Formula & Case & Functional & Remark & Result \\
\hline
the reaction Ni(EtCp)2* → Ni(cyclo[C(CHCH3)CHCHCHCH])(EtCp)* + H* on Ni/Si-terminated NiSi(111) precovered with 2.6 N(CH3)2 per nm² & 1.54 nm² cell & r2SCAN+rVV10//rev-vdW-DF2 & the same calculation in rev-vdW-DF2 missed its lab check on clean surfaces' barriers & E_a from the adsorbed reactant 1.12 eV; ΔE_a,app (covered − clean), with gas-phase reference states 0.73 eV \\
Mo–O bond cleavage in MoO2(OH)-OMoO2OH (MoO3 cluster model) by acetic acid in aqueous solution & 3 further explicit waters, etchant at 1 mol/L, a second alternative to the lowest path found, a path on which the metal first binds the new group & ωB97M-V/SMD//B3LYP-D4 & this method missed its lab check; the metal has fewer neighbors than in many solids, so may react far more easily than its film; the metal may hold too few waters; ωB97M-V's barriers on metals are below measured ones; forms with a further bridge, which can be much lower, were left out & Δ‡G at 25 °C (greatest increase from the reactants or any preceding local minimum) 59.1 kJ mol⁻¹ \\